First-principles data

crystal; space group; system; method; remark; result
cyclo[C(CH(CH3)2)CH2CH2CH(CH3)CHCH]* on Ru(10-11); -; -; rev-vdW-DF2; this method missed its lab check; E_form using CH4 gas and H2 gas as references 5.62 eV
Mg_i in amorphous AlN; -; charge state +2, EF at midgap, averaged over the lowest-energy site of each cell; DFT-r2SCAN; "not checked against measurements; a learned potential made the glass; the glass settled further in some cells"; "solution energy relative to bulk Mg 0.12 eV; solution energy referenced to the isolated Mg atom -1.59 eV"
free-standing α-PbO2-type (Pbcn) TiO2(100) slab with 4 cation layers; -; bare slab, Miller indices for a 4.5 × 5.5 × 4.9 Å cell; r²SCAN+rVV10; not checked against measurements; "mean bond length in cation plane 1 from each surface, averaged over both sides 1.863 Å; mean bond length in cation plane 2 from each surface, averaged over both sides 1.944 Å"
B33 HfPt; Cmcm; structure optimized with r2SCAN, axes chosen so that b > c > a; r²SCAN + spin-orbit coupling + Boltzmann transport with a constant relaxation time; "the same calculation in r2SCAN missed its lab check on Hall coefficients for a constant mean free path; the lattice has imaginary phonons at 295 K in one or more functionals"; "ordinary low-field Hall coefficient RH for B ∥ a at 295 K (negative for electrons) -8.36 ×10⁻¹⁰ m³/C; low-field ordinary Hall constant at 295 K for a field applied along the b direction (positive if hole-like) -1.59 ×10⁻¹⁰ m³/C; initial slope dρ_H/dB of the ordinary Hall resistivity at 295 K for B ∥ c (negative if electron-like) -1.96 ×10⁻¹⁰ m³/C; ordinary Hall coefficient R0 in the weak-field limit at 295 K, averaged over directions (negative for electron-like carriers) -3.97 ×10⁻¹⁰ m³/C"
gaseous AlCl(OtBu); -; name: (tert-butoxo)chloroaluminium; ωB97X-D3(BJ); -; "Al Hirshfeld charge 0.44 e; Cl Hirshfeld charge -0.23 e; q_Hirshfeld(OtBu) -0.22 e; Hirshfeld ρs(Al) 0.84; Hirshfeld ρs(Cl) 0.11; Hirshfeld spin population on the tert-butoxide ligand 0.06"
amorphous In-Zn-O with In:Zn = 1:1; -; "In atom (with a share of the trapped electrons; neighbours O at 2.22, 2.33 and 2.38 Å; nearest metal Zn at 3.20 Å; 1.74 Å from the defect) at an O vacancy (charge 0; the missing O was bonded to 2 In and 1 Zn; nearest metals In at 1.7 Å, Zn at 2.0 Å, In at 2.2 Å, In at 3.1 Å and Zn at 3.8 Å)"; LAK ΔSCF on r²SCAN geometries; "not checked against measurements; a learned potential made the glass"; In 3d chemical shift in binding energy, referenced to the average of all In sites in the defect-free film -0.09 eV
H elimination from cyclo[CH2CH2CH2CHCH2CH2CHCH]* on Rh(111) to give cod* + H*; -; cod: 1,5-cyclooctadiene; rev-vdW-DF2; this method missed its lab check; reaction barrier measured from the adsorbed reactant 0.46 eV
hexagonal Al3C5Hf3; P63/mmc; relaxed using the r2SCAN functional; PBEsol + Boltzmann transport with a constant relaxation time; "the same calculation in r2SCAN missed its lab check on Hall coefficients for a constant mean free path; so anisotropic that a polycrystal's value can lie far from the mean; numerically unsure, as it hardly conducts in one direction"; "ordinary low-field Hall coefficient RH for B ∥ a at 295 K (negative for electrons) -6.25 ×10⁻¹⁰ m³/C; initial slope dρ_H/dB of the ordinary Hall resistivity at 295 K for B ∥ c (negative if electron-like) -5.14 ×10⁻¹⁰ m³/C; ordinary Hall coefficient R0 in the weak-field limit at 295 K, averaged over directions (negative for electron-like carriers) -5.88 ×10⁻¹⁰ m³/C"
ZrO2 (Pca2₁) doped with Ge at 6.25% of the cation sublattice; -; (111) thin film under +1% biaxial strain, one quasirandom Zr30Ge2O64 supercell; DFT-r2SCAN; not checked against measurements; "cell parameter a 5.350 Å; b lattice parameter 5.062 Å; cell length c 5.088 Å"
Dy-doped anatase TiO2 with 2 Dy substituting for Ti and 1 oxygen vacancy per 16 formula units; -; lowest-energy configuration found, zero stress; DFT-PBEsol; "the same calculation in r2SCAN+rVV10 missed its lab check; the rutile cell is partly reconstructed; the rutile cell can't hold a distortion that may lower it; the anatase cell is probably only metastable; these methods wrongly put other TiO2 phases below rutile"; E_rel (rutile reference) -47.2 meV per formula unit
SrTiO3 in the perovskite structure with 1 La and 1 Al substituting for Sr and Ti, respectively, per 4 f.u.; -; lowest-energy configuration found, zero stress, space group P2; r²SCAN+rVV10; not checked against measurements; "O contribution to the valence band maximum 0.97; Ti-projected weight of the conduction band edge 0.96"
Ni monomer on monolayer WSe2; -; -; transition-state theory on HSE06//r²SCAN+rVV10 with r²SCAN+rVV10's prefactor; the same calculation in r2SCAN+rVV10 missed its lab check on barriers; "single-path hopping rate in the most favourable direction at 25 °C 0.00029 s⁻¹; single-path hopping rate in the most favourable direction at 100 °C 0.55 s⁻¹; single-path hopping rate in the most favourable direction at 250 °C 3000 s⁻¹; single-path hopping rate in the most favourable direction at 400 °C 360000 s⁻¹"
amorphous phase of In-Ga-Zn-O with 5:1:6 cation stoichiometry; -; O atom (neighbours Zn at 2.01 Å (which has 4 O), Zn at 2.04 Å (4 O), In at 2.09 Å (5 O), In at 2.12 Å (6 O)), pristine, quenched model 4, 1 eV broadening, energies calibrated against the measured ZnO peak; LAK with a full core hole on r²SCAN geometries; "not checked against measurements; a learned potential made the glass"; "O K-edge absorption cross section at the 1st of 3 peaks 0.94 Mb; O K-edge XANES peak height (absolute cross section, 2nd of 3 peaks) 0.68 Mb; peak absorption cross section σ_peak at the oxygen K edge (3rd peak out of 3) 0.44 Mb"
wurtzite GaN with Sr on 12.5% of the cation sites and Sn on 12.5% of the cation sites; -; stress-free, one quasi-random Ga36Sr6Sn6N48 cell; DFT-PBEsol; not checked against measurements; "cell parameter a 3.323 Å; cell length c 5.354 Å"
zinc-blende GeSi; -; Rh at the Si position, an ordered alloy, charge -1, atom: Si with 4 Ge at 2.33 to 2.40 Å, 4.1 Å from the defect; r²SCAN ΔSCF; "such values missed their lab check; metastable, as the same atoms form a lower defect; one k-point can split like atoms by about 0.3 eV; the frozen core may make Si's shifts 10 to 20% too large"; "Si 2p binding energy shift with respect to the pristine bulk -0.49 eV; initial-state component of the silicon 2p XPS chemical shift, referenced to the defect-free host -0.47 eV; screening contribution to the Si 2p binding-energy shift with respect to the pristine crystal -0.02 eV"
the gas-phase dissociative electron attachment e⁻ + BCl2(NSi2H6) → BCl2⁻ + NSi2H6; -; -; PBE0-D3(BJ)//ωB97X-D3(BJ); not checked against measurements; thermochemical threshold at 0 K 4.50 eV
the reaction Al(CH3CH(CH2)CH3)3* → Al(CH3CH(CH2)CH3)2* + CH3CH(CH2)CH3* on Al/Ni-terminated NiAl(110) precovered with 3.0 (Cp) per nm²; -; 1.64 nm² cell; rev-vdW-DF2; "this method missed its lab check on clean surfaces' barriers; it may split as it lands; the barrier may be too high, as the path starts above the reactants' lowest state; the saddle has no imaginary mode on a rigid slab"; reaction barrier measured from the adsorbed reactant 1.81 eV
clean (111) surface of copper; -; "reaction HfCp(NMe2)3 → Hf(C5H5)(NMe2)2* + NMe2* (HfCp(NMe2)3 = (cyclopentadienyl)tris(dimethylamido)hafnium) at a full inhibitor layer of acetylacetone (enol) (bound by Hacac → C5H7O2* + ½ H2; 2.7 per nm²), less one molecule per cell,, lateral cell area: 1.48 nm²"; rev-vdW-DF2//r²SCAN+rVV10; "not checked against measurements; an unconfirmed saddle; the inhibitors move aside, over an unknown barrier"; "ETS − E(separated reactants) 0.52 eV; transition-state energy relative to the adsorbed state 1.45 eV; shift of the transition-state energy by the inhibitor, inhibited less uninhibited surface, each at its best site 0.72 eV"
2H-S2W; -; interstitial Cu atom; r²SCAN+rVV10 with HSE06 band edges + a hydrogenic model with r²SCAN's band mass; "a lower state may be missing; less sure for a partly filled d or f shell"; "ε(+/0) − Ev 1.50 eV; Ec − ε(+/0) 0.08 eV"
an isolated pair of neutral N and Te atoms; -; lowest electronic state found, relative to the separate atoms; scalar-relativistic LDA; not checked against measurements; "potential energy of interaction with the atoms 0.45 Å apart 1026.1 eV; potential energy of interaction with the atoms 0.5 Å apart 760.6 eV; potential energy of interaction with the atoms 0.6 Å apart 430.2 eV; potential energy of interaction with the atoms 0.7 Å apart 254.9 eV; potential energy of interaction with the atoms 0.8 Å apart 158.3 eV; potential energy of interaction with the atoms 0.9 Å apart 100.9 eV"
gas-phase reaction Cu(hfac)(thf) → Cu(hfac) + THF; -; hfac: hexafluoroacetylacetonato, thf: tetrahydrofuran; a collision-limit estimate on ωB97M-V//PBE0-D3(BJ); not checked against measurements; "upper bound on log10(k∞/s⁻¹) at 200 °C 6.6; upper bound on log10(k∞/s⁻¹) at 300 °C 8.6; upper bound on log10(k∞/s⁻¹) at 400 °C 10.1"
HfO2/SiO2 gate stack on Si(110); -; "O atom (bonded to 1 Si at 1.60 Å and 1 Hf at 1.94 Å with an angle of 142°; 3.3 Å from the defect's centre; 1.3 Å into the amorphous SiO2 from the SiO2/HfO2 interface nearest the channel's lower face) at interstitial H (charge -1; 2.3 Å into the amorphous SiO2 from the SiO2/HfO2 interface nearest the channel's lower face) in a stack"; r²SCAN ΔSCF on HSE06 geometries; "atoms' shifts narrowly missed their lab check; one small model of the interface; a bond of the stack has broken"; O 1s core-level shift relative to the mean binding energy inside the defect-free amorphous SiO2 on the channel's upper face -1.28 eV
α-cristobalite SiO2(101) with 4.9 single silanols per nm²; -; etch step (*O)3SiF + H2S(g) → (*O)2SiF(SH) + *OH (H2S breaking the Si-O back bond), 1.63 nm² cell; HSE06-D3(BJ)//r²SCAN+rVV10; not checked against measurements; "initial-state adsorption energy Ead (negative for binding) -0.50 eV; energy change on forming the product from the separated reactants 1.08 eV; reaction energy at the most favourable site found (product relative to separated reactants) 0.35 eV"
wurtzite GaN; P63mc; B–F complex (B_Ga–F_N), ground-state structure at each charge state q; DFT-HSE06; not checked against measurements; "lowest diagonal component of the elastic dipole tensor in its principal axes, for charge state +2 and a Fermi level at the valence band edge (positive if it swells the crystal) -13.1 eV; intermediate principal value of the elastic dipole tensor (positive = expansive) for charge state +2, Fermi level at the VBM -7.1 eV; largest principal value of the elastic dipole tensor in charge state +2 with the Fermi level at the VBM (positive for lattice expansion) 5.5 eV"
NH2/NH-terminated amorphous Si3N4 (4.3 NH2/nm², 4.3 NH/nm²); -; "MoO2Cl2 adsorbed on a full inhibitor layer of trichloro(propyl)silane (bound by Si(nPr)Cl3 + H* → SiC3H7Cl2* + HCl; 2.6 per nm²), lateral cell area: 1.16 nm²"; optB88-vdW//r²SCAN+rVV10; "not checked against measurements; one patch of a glass that a learned potential made; the slab has a lower form"; E_ads of the molecule (negative = bound) -0.67 eV
threefold-coordinated Si with two O and one Si neighbours and an unpaired dangling bond, near the SiO2/Si(001) interface (model 2); -; 0.9 Å into the amorphous SiO2 from interface 1, total charge 0, reaction: Si• + H2O → Si-OH + H; r²SCAN+rVV10; "one path at one site in one model; the bonds that change differ from those named; not checked against measurements"; "relative energy of the transition state (zero: separated neutral dangling bond and H2O gas molecule) 0.04 eV; relative energy of the final state (zero: separated neutral dangling bond and H2O gas molecule) -0.49 eV"
reaction Ni(acac)* → Ni* + acac* on Ni(111); -; acac: acetylacetonate; RPBE//rev-vdW-DF2; this method puts whole depositions too far uphill; ΔE_rxn (species adsorbed separately) 1.34 eV
one Ni adatom on Stone-Wales-defective free-standing graphene; -; -; r²SCAN+rVV10; not checked against measurements; energy barrier for passing through the monolayer from the landing site 2.88 eV
clean (110) surface of tungsten; -; "reaction WCl5 → WCl4* + Cl* at a full inhibitor layer of acetylacetone (enol) (bound by Hacac → C5H7O2* + ½ H2; 2.7 per nm²), cell footprint 1.48 nm², gas pressure set to 10 Pa"; transition-state theory on optB88-vdW//r²SCAN+rVV10; "not checked against measurements; from a constrained structure, not a true saddle; the adsorbed precursor is ionized, so this holds only at about one per cell; the product can fall back, so it assumes a further step that takes 1 s; the top may be a constrained point on the way into the layer; with estimated vibrations"; "log10 of the site-normalised net rate (s⁻¹) at 250 °C, parallel reactions not considered -13.5; log10 of the site-normalised net rate (s⁻¹) at 400 °C, parallel reactions not considered -13.6; log10 of the site-normalised net rate (s⁻¹) at 550 °C, parallel reactions not considered -13.6"
gaseous IrF6⁻; -; triplet, anion of: iridium hexafluoride; PBE0-D3(BJ)//ωB97X-D3(BJ); the singlet is spin-contaminated, so the true gap is probably about twice this; singlet energy relative to the triplet (without ZPE) 0.30 eV
short-circuited capacitor of (001)-oriented monoclinic Hf0.5Zr0.5O2 (space group P21/c) with (0001)-oriented ruthenium electrodes; -; 8 cation planes thick, ordered alloy, clamped to the polar phase's lattice, twofold axis a along the polar phase's long axis, hcp Ru strained to fit the film, abrupt single-domain model; PBEsol with a finer k-mesh on r²SCAN+rVV10 geometries; "the same calculation in HSE06 missed its lab check; the electrode is strained by up to 5.9%"; "conduction band offset from the electrode Fermi level, mean of both interfaces 1.04 eV; ΦBp (mean of top and bottom interfaces) 2.74 eV"
cleavage of adsorbed SiH2I2 into adsorbed SiHI2 and one H adatom on the Si-terminated (021) face of TiSi2 in the C49 structure (lattice constants ordered a < c < b); -; -; harmonic transition-state theory on r²SCAN+rVV10//rev-vdW-DF2; "the same calculation in rev-vdW-DF2 missed its lab check on barriers; the surface itself rearranges; it probably has a faster way to split; the saddle is mainly another motion than the bond's breaking; further bonds break past the saddle"; log10 kb (s⁻¹ per site, unit coverages) at 300 °C -0.9